Calculated properties

Within rev-vdW-DF2, Mo(EtCp)2 adsorbed on Mo(110) is found to have an intra-adsorbate Mo–H bond length of 2.17 Å.